DFT results

Crystal; Space group; Case; Theory; Remark; Result; observed
WC2SiO8; P3, trigonal; -; PBE; -; electronic density of states near the Fermi level (within about 0.4 eV) 0.350 states/eV per atom; -
ZrHfO4; P-4m2; -; MACE-MPA-0+D3(BJ) (machine-learned potential); -; formation enthalpy -3.66 eV/atom; -
ordered Hf0.5Ti0.5Si2; Amm2, orthorhombic; uniaxial strain ∥ [100]: +0.75%; PBEsol; -; "length of lattice vector a 3.630 Å; cell length b 3.581 Å; c-axis lattice parameter 13.89 Å; ρ 6.230 g/cm^3; average nearest-neighbor distance ⟨dNN⟩ 2.531 Å; shortest bond length from Si to its first coordination sphere 2.412 Å"; -
K2TaNbO6; Pmm2, orthorhombic; -; PBE; -; V/N 13.2 Å^3/atom; -
SnCuO2; -; sheet, uniaxial strain εyy = +4.5%, y in-plane and ⊥ shortest lattice vector; LDA; -; calculated bandgap energy 0.00 eV; -
Co3AsO4F3; R3; -; r²SCAN; -; maximum spin magnetic moment on a single atom 2.690 Bohr magnetons; -
PbTi2SnSe6; P4/mmm, tetragonal; -; LDA; doubtful; electronic density of states near the Fermi level (within about 0.2 eV) 0.494 states/eV per atom; -
MnNi3; P4/mmm; -; PBE; -; formation enthalpy -0.06 eV/atom; -
ordered Al0.75In0.25N; I4/mmm, tetragonal; uniaxial strain ∥ [001]: +2.4%; r²SCAN; -; electron effective mass m* 0.34 m0; -
Cd2HgF6; P-3m1, trigonal; -; SevenNet-l3i5 (machine-learned potential); -; "G_Hill 22.55 GPa; isotropic Young's modulus in the Voigt–Reuss–Hill (VRH) scheme 62.56 GPa; elastic stiffness constant C11 122.0 GPa; elastic stiffness constant C12 74.33 GPa; elastic stiffness constant C13 81.89 GPa; elastic stiffness constant C33 111.0 GPa"; -
HfMoS4; Pm, monoclinic; (001) plane strained biaxially by +2%, remaining dimensions unchanged; PBE; -; electronic density of states near the Fermi level (within about 0.2 eV) 0.567 states/eV per atom; -
HfTaNi6; P-6m2, hexagonal; (11-20) plane strained biaxially by +2%; PBE; -; electronic density of states near the Fermi level (within about 0.2 eV) 0.465 states/eV per atom; -
AgAlSeS; I212121, orthorhombic; (001) plane strained biaxially by -2%; PBEsol; -; V/N 22.0 Å^3/atom; -
ordered Zr0.5Ti0.5S3; -; sheet, in-plane εxx = εyy = +3%; HSE06; doubtful; EA 4.83 eV; -
trizinc diphosphide; Pn-3m, cubic; -; HSE06; -; calculated bandgap energy 0.00 eV; Zn3P2 (P42/nmc): band gap = 1.5 eV
cubic PbTiO3; Pm-3m; -; HSEsol; -; calculated direct band gap 2.680 eV; -